| formula | symmetry | method | total magnetic moment per atom [Bohr magnetons per atom] |
|---|---|---|---|
| Gd4C2Cl5 | Immm | r²SCAN+rVV10 | 0.00 |
| orthorhombic Mn$_{3}$Pd$_{2}$F$_{10}$ | Pbcn | r²SCAN+U | 0.00 |
| orthorhombic CuMgI$_{3}$ | C222 | r²SCAN+rVV10 | 0.00 |
| cubic CsRbGeF$_{6}$ | F-43m | HSE06 | 0.00 |
| ZnBr2 | R-3m | r²SCAN+rVV10 | 0.00 |
| MnCO3 | Pnma | r²SCAN+U | 0.00 |
| monoclinic ordered NiSn$_{0.25}$Ge$_{0.75}$ | Pm | r²SCAN | 0.00 |
| KSc(CO3)2 | P-6 | r²SCANh | 0.00 |